{"formula": "Ge1 Te4 Ti1", "sg": "Cmc21", "case": "two-dimensional crystal, 2 layers thick", "xc": "r2SCAN+rVV10+SOC", "conduction band minimum below the vacuum level [eV]": 4.20}
{"formula": "BaAlSnH", "case": "(11-20) film, about 11 Å thick (on the ordered crystal's own axes), with Cl for the outermost H", "xc": "DFT-HSE06", "conduction band minimum below the vacuum level [eV]": 3.51}
{"formula": "Mo1 Se6 V1 W1", "sg": "Cm", "case": "two-dimensional crystal, 1 monolayer", "xc": "rVV10", "conduction band minimum below the vacuum level [eV]": 5.23}
{"formula": "Au1 Rb1 S2 Se1", "sg": "C2/c", "case": "(1 1 0) surface plane, 10.9 Å thick film", "xc": "sX-LDA", "conduction band minimum below the vacuum level [eV]": 3.57}
{"formula": "Ca4 Pb1 Te5", "sg": "I4/mmm", "case": "(1 1 0) surface plane, 9.5 Å thick film", "xc": "HISS", "conduction band minimum below the vacuum level [eV]": 3.05}
{"formula": "Pt1 S8 Sn3", "sg": "R-3m", "case": "two-dimensional crystal, 2 layers thick", "xc": "TM", "conduction band minimum below the vacuum level [eV]": 5.02}
{"formula": "Cd4 S4 Se1 Zn1", "sg": "Imm2", "case": "(0 1 0) surface plane, 6.1 Å thick film", "xc": "DFT-r2SCAN", "conduction band minimum below the vacuum level [eV]": 3.94}
{"formula": "Ca1 I3 Tl1", "sg": "P21/m", "case": "two-dimensional crystal, 4 layers thick", "xc": "vdW-DF-cx", "conduction band minimum below the vacuum level [eV]": 2.58}
{"formula": "zinc monoselenide", "sg": "R3m", "case": "(11-20) surface plane, 4.0 Å thick film", "xc": "DFT-PBEsol", "conduction band minimum below the vacuum level [eV]": 3.26, "measured": "ZnSe (F-43m): electron affinity 4.09 eV (approximate value)"}
{"formula": "Ge2 P2 Sr1", "sg": "R-3m", "case": "two-dimensional crystal, 2 layers thick", "xc": "BEEF-vdW", "conduction band minimum below the vacuum level [eV]": 3.99}
{"formula": "CdC4N2H4Cl2", "sg": "C2/m", "case": "(100) surface, 5.8 Å film", "xc": "DFT-PBEsol", "conduction band minimum below the vacuum level [eV]": 4.16}
{"formula": "Cd4 Hg1 S1 Te4", "sg": "R3m", "case": "(11-20) surface plane, 9.0 Å thick film", "xc": "DFT-PBEsol", "conduction band minimum below the vacuum level [eV]": 4.09}
{"formula": "GaAl3AsSb3", "sg": "P3m1", "case": "(11-20) surface, 4.3 Å film", "xc": "DFT-HSE06", "conduction band minimum below the vacuum level [eV]": 3.57}
{"formula": "Cu1 S2 Sr1", "sg": "Cmcm", "case": "(0 0 1) surface plane, 4.5 Å thick film", "xc": "DFT-HSE06", "conduction band minimum below the vacuum level [eV]": 4.44}
{"formula": "Rb2NbO3F", "case": "(100) film, about 10 Å thick, with Cs for the outermost Rb", "xc": "vdW-DF3-opt1", "conduction band minimum below the vacuum level [eV]": 3.34}
{"formula": "Bi1 N1 Sr2 Zn1", "sg": "P21/m", "case": "(0 1 0) surface plane, 8.4 Å thick film", "xc": "DFT-PBEsol", "conduction band minimum below the vacuum level [eV]": 2.93}